DFT results

| Crystal | System | Functional | Remark | ΔE^f (hydrostatic, ΔV/V_0 = -1.5%) [meV] | ΔE^f (hydrostatic, ΔV/V_0 = +1.5%) [meV] | ΔE_f at -2% biaxial strain in the (001) plane [meV] | ΔE_f at +2% biaxial strain in the (001) plane [meV] | ΔE_f at -1% strain under uniaxial stress along [100] [meV] | ΔE_f at +1% strain under uniaxial stress along [100] [meV] |
|---|---|---|---|---|---|---|---|---|---|
| B2 NiAl | substitutional Ga impurity at the Al site (GaAl) | PBEsol | not checked against measurements | 4 | -3 | -2 | -10 | 0 | -1 |